Simulation summary

Within PET-MAD-S 1.6 (machine-learned potential), MoO$_6$W (space group Pm, no. 6) (remark: doubtful: it includes the strain energy of another functional's geometry) is found to have a total energy with respect to the P21/m configuration with 0% unlike-atom pairs of -0.669 meV atom⁻¹.